DFT results

MgHgZn2S4 in R3m, +1.2% biaxial strain in the (0001) plane by r2SCAN+D4 → volume 21.9 Å³/atom
Al2Mg2S2Se3 in #164, -4.5% uniaxial strain along [1-100] by rVV10 → lowest optical phonon at the zone centre (negative if imaginary) 35.88 cm⁻¹
TiHf2V in F-43m by PBEsol+SOC → calculated band gap 0.00 eV
BaO2Ru2S4 in #5 by PBEsol+DMFT → calculated band gap 0.00 eV
HfIr2Ta in #6 by r2SCAN+SOC → volume 17.1 Å³/atom
W3TiC4 in Cmmm by LDA (VWN) → calculated band gap 0.00 eV
NiRu2 in #164 by r2SCAN → formation energy 0.18 eV/atom
Ag3Sc2 in #139 by r2SCAN+D3(BJ)-ATM → volume 18.9 Å³/atom